Calculated properties

| compound | symmetry | case | method | remark | surface formation energy [J/m²] |
|---|---|---|---|---|---|
| CaIn4N4Na | P2/m, no. 10 | (112) face | r²SCAN+rVV10 | - | 0.89 |
| AgBa2F8 | Immm, no. 71 | (001) face | r2SCAN | perhaps lowered by a distortion | 0.40 |